crystal, space group, system, functional, remark, result
(101)-oriented alpha-cristobalite SiO₂ with 4.9 Q3 Si-OH surface sites per nm², -, "band of the bend of OH bonded to Ga and Si (one mode per cell) at the reacting site after the step O-SiMe3* + GaMe3 → O-GaMe2* + SiMe4 (earlier: SiMe3(NMe2) binds at O-H and loses NMe2 as HNMe2), 1.6 nm² surface cell", rev-vdW-DF2, such values missed their lab check in r2SCAN+rVV10; the product may have lower forms, harmonic vibrational frequency 1072 1/cm
amorphous InGaZnO₄ surface with 6.9 OH groups per nm², -, "band of the Ga-O stretch of OH bonded to Ga (one mode per cell) at the reacting site before the step O-SiH2(NEt2)* + H2O → O-SiH2(OH)* + HNEt2 (earlier: SiH2(NEt2)2 binds at O-H and loses NEt2 as HNEt2), 1.2 nm² surface cell", r2SCAN+rVV10, "such values missed their lab check in r2SCAN+rVV10; one small patch, and a learned potential made the glass", harmonic vibrational frequency 619 1/cm
HfO2, Pca21, "Y on Hf's site next to interstitial H, charge 0, C1 symmetry, local vibrational mode: the highest of 2, mainly a stretch of O-H", r2SCAN meta-GGA, -, harmonic frequency 3588 1/cm; ω_harm (defect H → D) 2609 1/cm; harmonic wavenumber after ¹⁶O → ¹⁸O isotopic substitution of one oxygen atom 0.97 Å from the defect's hydrogen 3577 1/cm
4H-SiC, -, "complex of C on the Si site and C on the Si site, 4H polytype, charge +1, C1 symmetry, local vibrational mode: the 5th highest of 5, in a phonon gap", r2SCAN meta-GGA, "its lab check passed, but had no case like this", harmonic frequency 675 1/cm; ω_harm (both defect ¹²C → ¹³C) 671 1/cm
clean Si(001)-2×1, -, "band of the bend of OH bonded to Ge (one mode per cell) at the reacting site after the step H2O(g) → OH* + H* (at neighbouring atoms of two dimers in one row (bare Ge and bare Ge)), 2.4 nm² cell", r2SCAN+rVV10, the product may have lower forms, "harmonic vibrational frequency 912 1/cm; harmonic freq. (deuterated, H → D) 682 1/cm"
Ru(0001) (clean), -, "band of the symmetric N-C stretch of CH3 bonded to N (4 modes per cell) at the reacting site after the step Hf(NMe2)4 → Hf(NMe2)3* + NMe2*, 1.0 nm² surface cell", r2SCAN+rVV10, such values missed their lab check in r2SCAN+rVV10; the product may have lower forms, "harmonic freq. (intensity-weighted avg.) 957 1/cm; harmonic freq. (deuterated, H → D) 831 1/cm"
(0001) face of beta-Si₃N₄ carrying 6.0 NH₂ sites and 6.0 NH sites per nm², -, "band of the free N-H stretch of hydrogen-bonded NH2 bonded to Si (the lower in wavenumber of 2 such; one mode per cell) at the reacting site after the step N-HfCl(NH2)2* + NH3 → N-Hf(NH2)3* + HCl (earlier: HfCl4 binds at N-H and loses Cl as HCl, then NH3 replaces the grafted group's Cl with NH2, releasing HCl (twice)), 1.5 nm² surface cell", r2SCAN+rVV10, such values missed their lab check in r2SCAN+rVV10; the product may have lower forms, "harmonic vibrational frequency 3522 1/cm; harmonic freq. (deuterated, H → D) 2582 1/cm"
alpha-Al₂O₃, -, "complex of substitutional Y on the Al site and substitutional C on the Al site, charge +2, C1 symmetry, local vibrational mode: the highest of 3", r2SCAN meta-GGA, "its lab check passed, but had no case like this", harmonic frequency 1432 1/cm; harmonic LVM frequency (defect carbon as ¹³C instead of ¹²C) 1390 1/cm